Within PET-MAD-S 1.6 (machine-learned potential), K2PbSiTe4 (space group C2/m) is found to have a ΔHf of -0.55 eV per atom. A 2D form of As2Te3 (space group C2/m) (2L) was studied in PBE+D3(BJ), where its ionization energy equals 4.69 eV. Within rev-vdW-DF2, neutral interstitial indium in In3P2As (space group P3m1) (vs. pure elements, 24 atoms/cell) (remark: doubtful: it includes the strain energy of another functional's geometry) is found to have a formation enthalpy of 2.79 eV. Within RPBE, the (100) surface of C49 TiSi2 (7.1 Å thick film) is found to have a DOS near EF (about ±0.2 eV) of 0.637 states/eV per atom. Within rev-vdW-DF2, a substitutional sulfur impurity at the nitrogen site (site 1 of 2) in beta-Ge3N4 (1 out of 16) (remark: doubtful: it includes the strain energy of another functional's geometry) is found to have a ΔE_sub of 2.11 eV. A 2D form of cadmium chloride CdCl2 (space group R-3m) (1L) was studied in SCAN, where its electron band mass equals 0.47 mₑ. A 2D form of Ge2Sb2Se5 (space group P-3m1) (2L) was studied in LDA, where its ionization energy equals 5.24 eV. Within PBE, AlAuC2N4 (space group C2/m) is found to have a cell volume per atom of 12.3 Å³ per atom. Within r2SCAN, a neutral carbon vacancy (next to 2 Si) in ordered Sn0.5Si2Ge1.5C (space group Cm) (calculated in a cell of 30 atoms) is found to have a DOS near EF (about ±0.4 eV) of 0.143 states/eV per atom. The (10-10) surface of ordered Mg0.5Zn0.5Se (space group P63mc) (10.8 Å thick film) was studied in AM05, where its E_vac − E_CBM equals 3.93 eV. Within PBE, the (10-10) surface of Pt2Al3 intermetallic (space group P-3m1) (10.9 Å thick film) (remark: doubtful: it includes the strain energy of another functional's geometry) is found to have a surface energy γ of 1.83 J m⁻². Within HSE06, a sheet of ScBiSb2Se3Te3 (space group Pm) (1 layer) is found to have a calculated Eg^dir of 1.671 eV.